First-principles data

tetragonal BaTiO3 in P4mm, interstitial Zn; DFT (r2SCAN) (remark: the perfect host is probably unstable at 0 K); nearest-neighbour Zn–O distance, charge state +2: 1.95 Å
Ca-substituted perovskite SrTiO3 (4 Ca on Sr sites per 8 formula units), one quasi-random cell, (111) film at 0% biaxial strain, space group P1, pseudocubic axes a ≤ b ≤ c; r2SCAN+rVV10 (remark: this method missed its lab check; the perovskite cell's tilts and polarity may come from its cation order; the cell is polar, so this may be a frozen ferroelectric's response; r2SCAN+rVV10 missed a lab check of how strain shifts anatase's soft mode; omits the quantum motion that keeps real SrTiO3 non-polar); soft-mode frequency along the a axis: 99 cm⁻¹; b-axis soft-mode frequency: 40 cm⁻¹; soft-mode frequency (E ∥ c): 106 cm⁻¹; fractional soft-mode contribution to ε_ion along a: 0.44; proportion of the ionic dielectric response along b arising from the soft phonon: 0.85; fraction of the c-axis ionic permittivity due to the soft mode: 0.15
Si0.5Ge0.5(100)-(2×1), with one F on each dimer atom, etch step F2(g) → F (on a further Si and a further Ge) + F (on its neighbour Ge), with the surface's Si-Ge parted (the first reaction of F2 near the Ge-Ge back bond of (*Ge)2(*SiF)GeF), 1.22 nm² cell; RPBE//r2SCAN+rVV10 (remark: r2SCAN+rVV10 missed its lab check on barriers; another bond may react more easily; one random arrangement of the alloy); intrinsic barrier from the adsorbed state: 0.09 eV; transition state energy with respect to the separated reactants: 0.27 eV; activation energy of the reverse reaction: 4.43 eV; max_(i<j) (Ej − Ei) along the reaction path: 0.27 eV
amorphous 5:1:3 indium-gallium-zinc oxide, O atom (bonded to 2 In and 2 Zn; 3.22 Å from the defect) at an O vacancy holding one H (charge -1; as H on metal; the missing O was bonded to 1 Ga and 2 Zn; nearest metals In at 1.6 Å, In at 1.8 Å, Zn at 1.9 Å, Zn at 3.5 Å and In at 3.6 Å); DFT (r2SCAN) (remark: such values missed their lab check; a learned potential made the glass; it may ionize in a larger cell; metals trap two of the electrons, and in HSE06 such forms are almost never as stable as charge +1); nuclear quadrupole coupling constant C_Q of ¹⁷O: 3.10 MHz; EFG asymmetry parameter η: 0.54
the reaction Mo(OH)Cl4* → MoCl4* + OH* on Mo/N-terminated β-Mo2N(001); RPBE//rev-vdW-DF2 (remark: this method puts whole depositions too far uphill); ΔrE for separately adsorbed species: -0.11 eV
wurtzite AlN with Ca on 16.7% of the cation sites and Zr on 16.7% of the cation sites, (0001) film at -1% biaxial strain, one quasi-random Al32Ca8Zr8N48 cell; DFT (PBEsol) (remark: not checked against measurements); unit-cell parameter a: 3.277 Å; unit-cell edge c: 5.194 Å
solid Ga2(NMe2)4(Me)2, molecular crystal, space group P21/c, 4 formula units per primitive cell, an ordered model of a disordered crystal; PBE0-D4//rev-vdW-DF2 (remark: the same calculation in rev-vdW-DF2 missed its lab check on differences between like compounds; melting and decomposition are ignored; this method overstates metal-organics' vapor pressures, on average over tenfold); base-10 logarithm of the vapor pressure in Pa at 25 °C: 0.9; base-10 logarithm of the vapor pressure in Pa at 75 °C: 3.3; base-10 logarithm of the vapor pressure in Pa at 125 °C: 5.0; sublimation temperature at 1 Torr vapor pressure: 322 K
diamond cubic Si in No. 227, point defect Co_i, net spin 2 μB at charge +1 and 1 μB at charge 0; DFT (r2SCAN) (remark: the spin is unsure; such values missed their lab check); structural relaxation energy of the q = +1 state from the atomic positions of the q = 0 state: 0.04 eV; HR factor, q = +1, starting at the q = 0 geometry: 1.3; effective phonon energy at charge +1, +1/0 configuration coordinate: 30 meV; structural relaxation energy of the q = 0 state from the atomic positions of the q = +1 state: 0.04 eV; HR factor, q = 0, starting at the q = +1 geometry: 1.2; effective phonon energy at charge 0, +1/0 configuration coordinate: 30 meV